Computed values

## Hf4C2SbAs (P-6m2)
r²SCAN-L results
electronic DOS in a window of about ±0.2 eV centered on the Fermi energy: 0.512 states/eV per atom

## CuHf$_{2}$Ge$_{2}$ (C2/m), (001) face, film thickness 8.6 Å
TASK results
electronic DOS in a window of about ±0.2 eV centered on the Fermi energy: 0.410 states/eV per atom

## germanium dioxide (GeO$_{2}$) (Cc)
r2SCAN meta-GGA results
heat of formation: -1.75 eV atom⁻¹
measured: GeO2 (amorphous): formation enthalpy -128.4 kcal/mol, or -1.856 eV/atom (298 K)

## rhombohedral lanthanum gallate, substitutional europium on the lanthanum site, with 12.5% europium
GGA-PBEsol results
net spin magnetic moment per cell: 6 μB
max. atomic spin moment m$_{s}$: 6.116 μB

## CoNi2Al4 (R-3m), (0001) surface, 6.5 Å film
vdW-DF-cx results
workfunction: 4.31 eV

## CuRb$_{2}$Cs$_{3}$Sb$_{2}$ (R$\bar{3}$m), (11$\bar{2}$0) face, film thickness 12.5 Å
GGA-PBEsol results
ionization potential (IP): 2.24 eV

## Cu$_{4}$IrHf (F$\bar{4}$3m), substitutional tantalum on the hafnium site, site fraction 1/4
BEEF-vdW results
electronic DOS in a window of about ±0.4 eV centered on the Fermi energy: 0.581 states/eV per atom

## Ga$_{5}$N$_{2}$P$_{2}$Sb (Cm), neutral gallium vacancy (site 3 of 5), 30-atom supercell
GGA-PBEsol results
maximum atomic displacement in the host lattice: 0.373 Å

## InGaSe3 (Cc)
GGA-PBEsol results
theoretical band gap: 0.75 eV

## RuMo$_{7}$N$_{8}$ (P3m1), neutral interstitial hydrogen, 32-atom supercell
r2SCAN meta-GGA results
maximum atomic displacement in the host lattice: 0.233 Å

## MoTaS$_{3}$Te (P2/m)
r²SCAN+SOC results
electronic DOS in a window of about ±0.4 eV centered on the Fermi energy: 0.437 states/eV per atom

## sodium hydride (NaH) (Fm$\bar{3}$m), (001) face, film thickness 11.9 Å
r2SCAN meta-GGA results
z$_{max}$ − z$_{min}$ of the slab's atomic positions: 9.592 Å
closest atom–atom distance: 2.385 Å